First-principles data

[WC] Co2PdSi6 [P-3m1]: average DOS within approximately ±0.2 eV of the Fermi level = 0.249 states/eV per atom
[PBE] CoAg2Al3 [P3m1]: average DOS within approximately ±0.2 eV of the Fermi level = 0.531 states/eV per atom, spin polarisation of the electronic states near the Fermi level = -17.35 %, maximum site-projected spin moment = 0.540 μ_B
[PW91] BiCrMoSb3 [Pm], under uniaxial strain of -1.2% in the [100] direction: average DOS within approximately ±0.2 eV of the Fermi level = 0.416 states/eV per atom, spin polarisation of the electronic states near the Fermi level = -33.63 %, maximum site-projected spin moment = 3.540 μ_B
[WC] fcc Ir [Fm-3m]: average DOS within approximately ±0.2 eV of the Fermi level = 0.925 states/eV per atom, average band velocity magnitude at E_F = 7.811 10⁵ m/s, G_VRH = 239.4 GPa, isotropic Young's modulus in the Voigt–Reuss–Hill (VRH) scheme = 593.6 GPa, C11 = 636.2 GPa, C12 = 252.1 GPa; vs experiment: shear modulus 210 GPa (fcc), Young's modulus 528 GPa (fcc), C11 600 GPa (single crystal, 294 K), C12 242 GPa (single crystal, 300 K)
[PBEsol] hexagonal NiSb, -1% isotropic strain within the (0001) plane: average DOS within approximately ±0.2 eV of the Fermi level = 0.471 states/eV per atom, average band velocity magnitude at E_F = 6.432 10⁵ m/s, total energy per atom referenced to zero strain = 2.132 meV per atom, average in-plane normal stress (+ tensile, − compressive) = -2.225 GPa
[LDA] Se4SnTa [P-3m1]: average DOS within approximately ±0.2 eV of the Fermi level = 0.346 states/eV per atom
[LDA] AuCdLu6 [Pm-3]: average DOS within approximately ±0.2 eV of the Fermi level = 1.376 states/eV per atom
[PBE] CoFeNi2 [Cmmm]: average DOS within approximately ±0.2 eV of the Fermi level = 0.797 states/eV per atom, average band velocity magnitude at E_F = 3.167 10⁵ m/s, spin polarisation of the electronic states near the Fermi level = -61.43 %, maximum site-projected spin moment = 2.704 μ_B, direction-averaged Drude plasma frequency = 6.076 eV, ρ × λ (directional average) = 7.719 10⁻¹⁶ Ω m²
[rev-vdW-DF2] MoReS3Se [P3m1], under uniaxial strain of +3% in the [1-100] direction: average DOS within approximately ±0.2 eV of the Fermi level = 0.500 states/eV per atom
[PBEsol] N4Nb2TaTi [P4/mmm]: average DOS within approximately ±0.2 eV of the Fermi level = 0.447 states/eV per atom
[PBEsol] Co2CuNb [P4/mmm]: average DOS within approximately ±0.2 eV of the Fermi level = 0.201 states/eV per atom, average band velocity magnitude at E_F = 4.069 10⁵ m/s
[PBE+rVV10L] delta′-NNb [P6_3/mmc]: average DOS within approximately ±0.2 eV of the Fermi level = 0.201 states/eV per atom
[vdW-DF2] RhRu7 [Amm2], under +1.2% shear between [001] and [100]: average DOS within approximately ±0.2 eV of the Fermi level = 0.884 states/eV per atom
[r2SCAN] body-centered cubic Mo: average DOS within approximately ±0.2 eV of the Fermi level = 0.562 states/eV per atom, average band velocity magnitude at E_F = 8.280 10⁵ m/s, G_VRH = 123.2 GPa, isotropic Young's modulus in the Voigt–Reuss–Hill (VRH) scheme = 321.1 GPa, C11 = 487.8 GPa, C12 = 164.4 GPa; vs experiment: shear modulus 125 GPa (bcc, polycrystal), Young's modulus 331 GPa (wire filament), C11 459 GPa (single crystal, 298 K), C12 176 GPa (bcc, single crystal, 298 K)
[LDA] CSeTe3 [Cm]: average DOS within approximately ±0.2 eV of the Fermi level = 0.279 states/eV per atom
[r²SCAN+rVV10] 1T-TaTe2 [P-3m1]: average DOS within approximately ±0.2 eV of the Fermi level = 0.539 states/eV per atom, average band velocity magnitude at E_F = 5.768 10⁵ m/s